oxygen vacancy (V_O) in amorphous indium tungsten oxide with In:W = 14:1 / DD-PBE0 (remark: a learned potential made the glass; not checked against measurements) / std. dev. over sites of the lowest single-hop barrier for the vacancy to move, charge +2 0.31 eV
O-vacancy defect in a-In-Ga-Sn-O of metal composition In:Ga:Sn = 4:1:1 (atomic) / r2SCAN meta-GGA (remark: a learned potential made the glass; not checked against measurements) / std. dev. over sites of the lowest single-hop barrier for the vacancy to move, charge +2 0.34 eV